Calculated properties

HfZrWNb2N5 (Imm2)
functional: SevenNet-l3i5 (machine-learned potential)
average volume per atom: 11.3 Å3/atom

Li2FeNiO4 (I-4m2), -0.8% biaxial strain in the (110) plane
functional: PBEsol
average volume per atom: 8.1 Å3/atom